DFT results

Formula, Space group, Case, Functional, Remark, Isotropic component of the ⁹¹Zr hyperfine tensor [MHz]
monoclinic ZrO2, P21/c, "oxygen-oxygen pair (O(i)–O(i)), charge +1, spin 1/2, about C1 symmetry, nucleus: Zr with 8 O at 2.05 to 2.83 Å, 2.83 Å from the atom with the most spin", PBEsol on HSE06 geometries, the isotropic part is numerically unsure by about 3 MHz; the isotropic part lacks core polarization, -5.00